First-principles data

Calculations on substitutional O solute on the N site at the (0001) deformation fault (I2) in InN (P6_3mc) (defect charge of +1) with PBEsol on r²SCAN geometries (remark: not checked against measurements) yield a dopant segregation energy at the site closest to the fault plane, taken from the side of the polar fault with the lower dopant energy, negative values meaning segregation is favored of 0.088 eV and a minimum segregation energy over sites near the planar fault, for the side of the polar fault on which the defect has the lower energy, negative if bound to the fault of 0.006 eV.